First-principles data

| formula | symmetry | system | experiment | functional | result |
|---|---|---|---|---|---|
| ordered Ta0.625Nb0.375 | No. 123 | (110) face, 7.0-Å-thick slab | - | HSE06 | calculated E_gap 0.00 eV |
| ZrPt4S5Se5 | No. 8 | sheet, 2-layer | - | rVV10 | calculated lowest direct bandgap 0.570 eV |
| Zn2NBr | Pna21 | (100) surface, 9.3 Å film | - | HSE06 | E_vac − E_CBM 3.49 eV |
| Ga2O3 | No. 60 | (100) face, 3.7-Å-thick slab | bulk Ga2O3 (β, C2/m): optical gap 4.7 eV (single crystal, (100) face, UV transmission) | HSE06 | calculated E_gap 3.52 eV |
| SrHSBr | No. 186 | (11-20) face, 11.7-Å-thick slab | - | LDA | E_vac − E_CBM 2.53 eV |
| Fe7Ga | No. 139 | Vac_Ga[0], 32-site supercell | - | PBEsol | DOS within ~0.4 eV of EF 1.004 states/eV per atom; spin polarization near the Fermi level 6.62 %; total spin moment per cell 61.7 Bohr magnetons; largest on-site spin moment 2.396 Bohr magnetons |
| TaNbFe2B2 | No. 38 | Vac_Nb[0], 30-site supercell | - | PBEsol+DMFT | maximum dynamically screened moment of a d shell in the paramagnetic state 2.117 Bohr magnetons; largest instantaneous d-shell magnetic moment 2.528 Bohr magnetons |
| CaZn | Pm-3m | (110) surface, 10.2 Å film | - | LDA | DOS within ~0.2 eV of EF 0.852 states/eV per atom |
| Tl4ZrTe4 | No. 12 | (110) face, 16.2-Å-thick slab | - | HSE06 | mean nearest-neighbour (NN) spacing 2.985 Å; extent of the slab's atomic coordinates along the surface normal 15.28 Å; shortest interatomic distance d_min 2.775 Å |
| ordered RuCl2.5Br0.5 | No. 38 | Se_Cl (site 1 of 3), 1 in every 20 substituted | - | rVV10 | substitution energy 0.92 eV |
| CaRuSn | No. 129 | - | - | LDA | DOS within ~0.2 eV of EF 0.379 states/eV per atom |
| CaGe2P2 | No. 166 | - | - | LDA | DOS within ~0.2 eV of EF 0.085 states/eV per atom |